Relaxed structures from a DFT study of As on O's site at the perfect basal screw dislocation in ZnO (P63mc)

They can include metastable forms and reference structures, such as a clean host or a free molecule. Learned potentials proposed many of the starting structures, and made any amorphous part.

The defect in the perfect supercell (AsO287Zn288, charge +2, net moment 1 μB), relaxed in r2SCAN:
576
Lattice="16.8108 -15.6338 0 16.8108 15.6338 0 0 0 12.941" pbc="T T T"
O 20.536 -11.056 0.021
Zn 18.673 -10.401 0
O 13.085 -8.447 0.001
O 18.674 -8.433 0.001
O 24.264 -8.444 0.006
Zn 9.365 -7.837 0.004
Zn 14.941 -7.789 0.002
Zn 20.54 -7.798 0.006
O 9.364 -5.858 0.01
O 14.95 -5.822 0.005
O 20.542 -5.828 0.003
Zn 7.501 -5.244 0.014
Zn 13.081 -5.206 0.006
Zn 18.677 -5.192 0.002
Zn 24.269 -5.213 0
O 7.468 -3.256 0.02
O 13.077 -3.232 0.011
O 18.675 -3.219 0.004
Zn 9.347 -2.626 0.019
Zn 14.945 -2.6 0.007
Zn 20.542 -2.594 0.002
O 9.317 -0.645 0.018
O 14.94 -0.622 0.006
O 20.543 -0.618 0.001
Zn 7.463 -0.014 0.034
Zn 13.074 -0.004 0.012
Zn 18.676 0.009 0.004
O 7.446 1.957 0.025
O 13.058 1.974 0.011
O 18.676 1.989 0.003
Zn 3.734 2.616 0.044
Zn 9.328 2.595 0.019
Zn 14.928 2.599 0.007
Zn 20.544 2.609 0
O 9.314 4.569 0.012
O 14.922 4.579 0.003
O 20.546 4.595 0.002
Zn 7.46 5.222 0.011
Zn 13.056 5.202 0.006
Zn 18.676 5.21 0.001
O 13.058 7.184 -0.001
O 24.314 7.151 0
Zn 9.324 7.811 0.003
Zn 20.558 7.792 0.004
O 20.566 9.828 0.014
Zn 3.788 -3.242 0.066
As 3.358 -0.835 0.385
O 1.689 -0.735 1.315
O 15.883 -13.664 1.59
O 12.161 -11.07 1.611
O 17.738 -11.021 1.627
Zn 15.869 -10.386 1.61
Zn 21.473 -10.404 1.633
O 10.293 -8.465 1.623
O 15.878 -8.425 1.616
O 21.468 -8.439 1.623
Zn 12.154 -7.819 1.621
Zn 17.746 -7.793 1.617
Zn 23.337 -7.809 1.625
O 6.613 -5.912 1.639
O 12.159 -5.846 1.625
O 17.747 -5.824 1.62
O 23.337 -5.837 1.618
Zn 10.292 -5.229 1.63
Zn 15.881 -5.195 1.624
Zn 21.473 -5.199 1.62
Zn 27.067 -5.224 1.613
O 10.279 -3.249 1.632
O 15.876 -3.222 1.625
O 21.473 -3.225 1.619
O 27.078 -3.244 1.609
Zn 12.149 -2.611 1.63
Zn 17.743 -2.592 1.621
Zn 23.339 -2.606 1.615
Zn 28.939 -2.632 1.602
O 12.14 -0.634 1.627
O 17.741 -0.615 1.619
O 23.344 -0.628 1.612
O 28.96 -0.646 1.598
Zn 10.278 -0.015 1.63
Zn 15.873 0.004 1.624
Zn 21.476 0.004 1.617
Zn 27.074 -0.02 1.608
Zn 32.319 0.105 1.569
O 10.254 1.963 1.634
O 15.866 1.983 1.624
O 21.481 1.984 1.616
O 27.102 1.956 1.609
Zn 6.575 2.634 1.65
Zn 12.128 2.598 1.628
Zn 17.734 2.606 1.617
Zn 23.35 2.594 1.616
Zn 28.958 2.592 1.604
O 6.525 4.589 1.634
O 12.12 4.576 1.623
O 17.734 4.59 1.612
O 23.358 4.576 1.62
Zn 10.256 5.202 1.627
Zn 15.859 5.198 1.619
Zn 21.49 5.197 1.62
Zn 27.098 5.193 1.616
O 10.254 7.178 1.62
O 15.86 7.183 1.612
O 21.496 7.193 1.622
Zn 23.396 7.74 1.628
Zn 12.121 7.803 1.616
Zn 17.727 7.774 1.631
O 12.126 9.785 1.608
O 17.732 9.772 1.631
Zn 15.87 10.417 1.607
O 15.933 12.442 1.583
Zn 17.813 12.912 1.565
Zn 17.73 -12.969 1.653
O 4.755 -3.425 1.724
Zn 6.577 -2.665 1.665
O 6.633 -0.674 1.707
O 4.681 1.981 1.67
Zn 21.553 10.22 1.71
Zn 4.901 0.077 1.996
O 18.689 -13.691 3.205
Zn 14.936 -13.005 3.243
O 14.955 -11.052 3.224
Zn 13.078 -10.422 3.23
Zn 18.677 -10.386 3.244
O 13.089 -8.453 3.236
O 18.676 -8.427 3.237
O 24.265 -8.446 3.242
Zn 9.365 -7.842 3.245
Zn 14.949 -7.804 3.24
Zn 20.545 -7.798 3.243
O 14.953 -5.834 3.241
O 20.542 -5.829 3.238
O 26.135 -5.848 3.229
Zn 13.085 -5.212 3.244
Zn 18.677 -5.195 3.238
Zn 24.269 -5.214 3.236
O 13.078 -3.236 3.247
O 18.673 -3.221 3.239
O 24.273 -3.237 3.232
O 29.894 -3.246 3.213
Zn 14.944 -2.599 3.242
Zn 20.54 -2.596 3.236
Zn 26.138 -2.621 3.227
O 31.757 -0.657 3.202
O 14.94 -0.623 3.241
O 20.54 -0.619 3.232
O 26.148 -0.643 3.221
Zn 1.999 -0.009 3.242
Zn 13.073 -0.005 3.247
Zn 18.673 0.008 3.237
Zn 24.277 -0.011 3.229
Zn 29.84 -0.026 3.241
O 29.907 1.947 3.217
O 13.059 1.973 3.246
O 18.672 1.988 3.236
O 24.291 1.968 3.23
Zn 14.929 2.6 3.241
Zn 20.543 2.6 3.234
Zn 26.159 2.583 3.226
O 9.321 4.571 3.246
O 14.926 4.58 3.236
O 20.548 4.584 3.235
O 26.173 4.559 3.232
Zn 13.059 5.203 3.24
Zn 18.67 5.18 3.239
Zn 24.302 5.174 3.244
O 13.061 7.185 3.232
O 18.67 7.164 3.237
Zn 9.325 7.81 3.238
Zn 14.926 7.809 3.23
O 14.936 9.8 3.214
Zn 13.056 10.4 3.226
Zn 18.694 10.379 3.24
O 18.725 12.382 3.199
Zn 14.946 12.982 3.214
O 20.537 -11.044 3.252
O 9.375 -5.864 3.253
Zn 7.513 -5.249 3.266
O 7.507 -3.268 3.281
Zn 3.801 -2.665 3.276
Zn 9.376 -2.634 3.264
O 9.397 -0.655 3.274
Zn 7.568 -0.016 3.336
O 7.465 1.955 3.267
Zn 3.736 2.639 3.295
Zn 9.345 2.598 3.259
Zn 7.465 5.219 3.257
O 24.312 7.152 3.256
Zn 20.544 7.738 3.265
O 20.54 9.723 3.289
O 3.828 -0.68 3.432
O 0.946 -0.658 4.742
O 15.89 -13.677 4.825
Zn 17.75 -13.035 4.838
O 12.161 -11.073 4.844
O 17.75 -11.069 4.844
Zn 15.884 -10.416 4.848
Zn 27.066 -5.231 4.849
O 27.076 -3.252 4.841
Zn 23.338 -2.608 4.848
Zn 28.94 -2.642 4.836
O 28.937 -0.661 4.835
O 23.34 -0.631 4.843
Zn 21.473 -0.001 4.85
Zn 27.066 -0.021 4.845
Zn 32.701 -0.014 4.82
O 27.096 1.956 4.844
Zn 23.351 2.584 4.85
Zn 28.955 2.588 4.838
O 15.864 7.184 4.843
O 12.125 9.78 4.839
O 17.738 9.778 4.842
Zn 15.869 10.392 4.844
O 15.891 12.381 4.821
Zn 17.758 12.984 4.818
Zn 21.478 -10.411 4.874
O 10.297 -8.467 4.862
O 15.885 -8.449 4.851
O 21.469 -8.445 4.859
Zn 12.158 -7.826 4.857
Zn 17.744 -7.796 4.856
Zn 23.338 -7.813 4.862
O 6.559 -5.873 4.871
O 12.164 -5.852 4.863
O 17.747 -5.828 4.856
O 23.336 -5.841 4.852
Zn 10.299 -5.232 4.873
Zn 15.881 -5.199 4.858
Zn 21.473 -5.202 4.856
O 4.706 -3.282 4.898
O 10.294 -3.254 4.885
O 15.875 -3.225 4.861
O 21.471 -3.228 4.853
Zn 6.571 -2.644 4.892
Zn 12.159 -2.614 4.871
Zn 17.742 -2.594 4.855
O 6.587 -0.658 4.919
O 12.161 -0.637 4.875
O 17.739 -0.618 4.854
Zn 10.305 -0.012 4.902
Zn 15.87 0.001 4.86
O 4.676 1.966 4.886
O 10.261 1.964 4.879
O 15.863 1.979 4.859
O 21.48 1.978 4.851
Zn 6.552 2.607 4.89
Zn 12.134 2.598 4.866
Zn 17.732 2.596 4.856
O 6.526 4.574 4.868
O 12.123 4.575 4.856
O 17.731 4.577 4.855
O 23.361 4.562 4.857
Zn 10.258 5.2 4.866
Zn 15.863 5.2 4.853
Zn 21.492 5.175 4.862
Zn 27.1 5.191 4.852
O 10.254 7.177 4.855
O 21.501 7.156 4.87
Zn 12.122 7.799 4.851
Zn 17.734 7.791 4.853
Zn 23.368 7.779 4.864
Zn 21.505 10.371 4.884
Zn 4.749 -0.001 5.02
O 18.681 -13.693 6.444
Zn 14.942 -13.041 6.446
O 29.882 -3.259 6.449
O 31.744 -0.658 6.4
Zn 1.857 -0.036 6.4
Zn 29.873 -0.025 6.444
O 14.926 9.774 6.449
O 18.684 12.37 6.436
Zn 14.933 12.993 6.436
O 14.956 -11.07 6.458
O 20.538 -11.062 6.483
Zn 13.085 -10.433 6.462
Zn 18.674 -10.416 6.463
O 13.091 -8.461 6.472
O 24.263 -8.457 6.477
O 18.673 -8.448 6.468
Zn 9.359 -7.84 6.476
Zn 14.951 -7.813 6.468
Zn 20.538 -7.805 6.476
O 9.358 -5.861 6.485
O 26.132 -5.854 6.463
O 14.956 -5.842 6.475
O 20.541 -5.834 6.473
Zn 7.493 -5.244 6.49
Zn 13.09 -5.214 6.481
Zn 18.679 -5.191 6.471
Zn 24.268 -5.216 6.47
O 7.492 -3.262 6.512
O 13.083 -3.239 6.49
O 18.674 -3.219 6.473
O 24.269 -3.24 6.466
Zn 3.744 -2.656 6.492
Zn 9.36 -2.629 6.497
Zn 14.947 -2.599 6.479
Zn 20.542 -2.597 6.471
Zn 26.135 -2.625 6.458
O 3.713 -0.673 6.525
O 9.357 -0.649 6.51
O 14.943 -0.624 6.482
O 20.542 -0.621 6.469
O 26.132 -0.648 6.451
Zn 7.506 -0.019 6.546
Zn 13.079 -0.003 6.497
Zn 18.673 0 6.473
Zn 24.267 -0.013 6.463
O 7.46 1.956 6.51
O 13.06 1.974 6.487
O 18.672 1.978 6.472
O 24.288 1.964 6.467
O 29.895 1.952 6.452
Zn 3.73 2.606 6.498
Zn 9.334 2.594 6.497
Zn 14.93 2.6 6.477
Zn 20.542 2.59 6.471
Zn 26.152 2.588 6.458
O 9.32 4.568 6.482
O 14.926 4.579 6.47
O 20.543 4.57 6.474
O 26.166 4.564 6.466
Zn 7.46 5.205 6.491
Zn 13.057 5.195 6.477
Zn 18.674 5.19 6.469
Zn 24.297 5.188 6.472
O 13.056 7.175 6.468
O 18.678 7.173 6.463
O 24.303 7.167 6.481
Zn 9.321 7.803 6.473
Zn 14.923 7.791 6.463
Zn 20.55 7.778 6.477
O 20.545 9.762 6.485
Zn 13.056 10.393 6.46
Zn 18.68 10.382 6.459
Zn 17.734 -13.04 8.046
O 0.893 -0.67 7.99
O 28.917 -0.659 8.036
Zn 32.651 -0.028 8.024
Zn 17.729 12.978 8.045
O 15.875 -13.684 8.065
O 12.155 -11.07 8.078
O 17.746 -11.07 8.079
Zn 15.878 -10.42 8.074
Zn 21.475 -10.412 8.096
O 10.293 -8.464 8.093
O 15.883 -8.451 8.086
O 21.468 -8.445 8.092
Zn 12.155 -7.826 8.086
Zn 17.74 -7.79 8.077
Zn 23.337 -7.814 8.093
O 6.549 -5.861 8.107
O 12.158 -5.851 8.095
O 17.747 -5.823 8.087
O 23.337 -5.842 8.088
Zn 10.293 -5.227 8.099
Zn 15.881 -5.194 8.089
Zn 21.474 -5.2 8.088
Zn 27.062 -5.232 8.082
O 4.676 -3.268 8.111
O 27.066 -3.254 8.075
O 10.283 -3.249 8.118
O 15.878 -3.222 8.097
O 21.472 -3.227 8.088
Zn 6.545 -2.64 8.114
Zn 12.15 -2.611 8.104
Zn 17.745 -2.594 8.094
Zn 23.34 -2.609 8.085
Zn 28.93 -2.638 8.06
O 6.524 -0.653 8.142
O 12.136 -0.634 8.112
O 17.743 -0.618 8.094
O 23.34 -0.632 8.083
Zn 4.669 -0.021 8.097
Zn 10.274 -0.015 8.136
Zn 15.876 0.001 8.1
Zn 21.473 -0.002 8.088
Zn 27.053 -0.018 8.064
O 4.65 1.953 8.119
O 10.253 1.961 8.118
O 15.865 1.979 8.095
O 21.481 1.976 8.09
O 27.087 1.958 8.077
Zn 6.527 2.594 8.121
Zn 12.125 2.594 8.104
Zn 17.735 2.595 8.089
Zn 23.351 2.588 8.084
Zn 28.945 2.591 8.062
O 6.519 4.564 8.105
O 12.118 4.572 8.094
O 17.733 4.575 8.085
O 23.359 4.566 8.087
Zn 10.253 5.196 8.103
Zn 15.864 5.192 8.088
Zn 21.49 5.182 8.086
Zn 27.095 5.194 8.084
O 10.248 7.172 8.092
O 15.863 7.175 8.081
O 21.497 7.164 8.088
Zn 12.117 7.793 8.084
Zn 17.732 7.785 8.075
Zn 23.364 7.788 8.094
O 12.118 9.772 8.072
O 17.729 9.769 8.066
Zn 15.859 10.383 8.068
Zn 21.493 10.382 8.087
O 15.866 12.367 8.054
O 31.669 -0.672 9.6
Zn 1.818 -0.029 9.574
Zn 29.81 -0.017 9.648
O 18.654 -13.684 9.693
Zn 14.916 -13.026 9.657
O 14.948 -11.06 9.694
O 20.527 -11.041 9.715
Zn 13.073 -10.425 9.694
Zn 18.677 -10.364 9.666
O 13.088 -8.454 9.705
O 24.261 -8.452 9.712
O 18.676 -8.409 9.696
Zn 9.359 -7.836 9.707
Zn 14.944 -7.797 9.692
Zn 20.548 -7.794 9.709
O 9.358 -5.856 9.716
O 26.133 -5.852 9.702
O 14.951 -5.828 9.705
O 20.545 -5.825 9.708
Zn 7.499 -5.233 9.713
Zn 13.084 -5.208 9.712
Zn 18.677 -5.197 9.707
Zn 24.268 -5.215 9.706
O 29.86 -3.265 9.682
O 7.471 -3.247 9.741
O 13.078 -3.234 9.722
O 18.676 -3.222 9.71
O 24.27 -3.239 9.703
Zn 3.724 -2.668 9.716
Zn 9.347 -2.627 9.728
Zn 14.945 -2.599 9.715
Zn 20.542 -2.597 9.707
Zn 26.137 -2.624 9.694
O 3.675 -0.677 9.684
O 9.309 -0.645 9.746
O 14.94 -0.622 9.717
O 20.543 -0.62 9.708
O 26.138 -0.645 9.688
Zn 13.075 -0.003 9.726
Zn 18.677 0.008 9.711
Zn 24.27 -0.009 9.699
O 7.439 1.947 9.747
O 13.059 1.974 9.721
O 18.674 1.988 9.711
O 24.288 1.968 9.704
O 29.878 1.956 9.688
Zn 3.699 2.638 9.701
Zn 9.317 2.59 9.729
Zn 14.93 2.598 9.712
Zn 20.546 2.599 9.707
Zn 26.154 2.588 9.697
O 9.312 4.565 9.719
O 14.925 4.578 9.706
O 20.55 4.582 9.71
O 26.168 4.564 9.703
Zn 7.454 5.211 9.719
Zn 13.055 5.194 9.711
Zn 18.674 5.178 9.699
Zn 24.298 5.184 9.701
O 13.051 7.174 9.703
O 18.674 7.161 9.69
O 24.305 7.164 9.705
Zn 9.32 7.805 9.709
Zn 14.919 7.786 9.695
Zn 20.542 7.76 9.693
O 20.532 9.748 9.691
O 14.917 9.769 9.681
Zn 13.046 10.388 9.689
Zn 18.668 10.375 9.677
O 18.669 12.364 9.669
Zn 14.911 12.979 9.658
Zn 7.455 -0.027 9.763
O 0.749 -0.692 11.129
Zn 17.671 -12.874 11.193
Zn 32.515 0.001 11.193
Zn 4.641 0.085 11.157
O 15.869 -13.667 11.292
O 12.159 -11.066 11.318
O 17.728 -10.955 11.294
Zn 15.843 -10.364 11.303
Zn 21.462 -10.41 11.338
O 10.293 -8.461 11.325
O 15.871 -8.408 11.32
O 21.465 -8.443 11.329
Zn 12.155 -7.82 11.321
Zn 17.745 -7.796 11.324
Zn 23.334 -7.812 11.329
O 6.58 -5.882 11.335
O 12.157 -5.845 11.329
O 17.747 -5.825 11.326
O 23.337 -5.84 11.324
Zn 10.291 -5.226 11.333
Zn 15.881 -5.198 11.325
Zn 21.474 -5.197 11.327
Zn 27.064 -5.229 11.318
O 4.684 -3.331 11.309
O 10.276 -3.247 11.345
O 15.878 -3.223 11.331
O 21.474 -3.224 11.326
O 27.069 -3.25 11.315
Zn 12.145 -2.611 11.336
Zn 17.744 -2.593 11.327
Zn 23.341 -2.605 11.321
Zn 28.933 -2.643 11.3
O 28.928 -0.658 11.284
O 12.131 -0.633 11.339
O 17.742 -0.616 11.328
O 23.345 -0.628 11.321
Zn 15.876 0.005 11.332
Zn 21.477 0.003 11.325
Zn 27.054 -0.019 11.304
O 4.635 2.001 11.341
O 10.252 1.964 11.344
O 15.868 1.984 11.331
O 21.481 1.982 11.327
O 27.093 1.957 11.316
Zn 12.124 2.597 11.336
Zn 17.736 2.607 11.328
Zn 23.351 2.593 11.32
Zn 28.949 2.596 11.308
O 6.514 4.582 11.341
O 12.118 4.575 11.331
O 17.735 4.592 11.328
O 23.355 4.575 11.321
Zn 10.252 5.198 11.333
Zn 15.857 5.19 11.326
Zn 21.489 5.2 11.324
Zn 27.096 5.197 11.319
O 10.251 7.175 11.327
O 15.85 7.174 11.32
O 21.492 7.194 11.327
Zn 12.119 7.797 11.321
Zn 17.722 7.751 11.297
Zn 23.383 7.765 11.327
O 17.712 9.739 11.275
O 12.124 9.779 11.317
Zn 21.528 10.286 11.267
Zn 15.846 10.379 11.293
O 15.851 12.366 11.285
Zn 17.717 12.96 11.271
Zn 6.535 -2.64 11.351
O 6.424 -0.643 11.392
Zn 10.271 -0.011 11.351
Zn 6.533 2.621 11.355
Zn 1.48 0.378 12.467
O 18.598 -13.463 12.889
Zn 14.932 -12.989 12.893
O 14.954 -11.039 12.93
Zn 13.072 -10.415 12.936
O 26.135 -5.847 12.938
O 24.272 -3.236 12.939
O 29.883 -3.247 12.925
Zn 26.137 -2.62 12.932
O 31.731 -0.653 12.878
O 26.147 -0.641 12.932
Zn 24.276 -0.007 12.938
Zn 29.809 -0.018 12.89
O 24.29 1.973 12.939
O 29.905 1.952 12.926
Zn 26.158 2.584 12.935
O 26.173 4.56 12.938
Zn 24.303 5.172 12.939
O 18.681 7.208 12.938
Zn 14.924 7.805 12.938
O 14.937 9.797 12.937
Zn 18.623 10.242 12.908
Zn 13.055 10.399 12.93
O 18.652 12.253 12.863
Zn 14.934 12.98 12.902
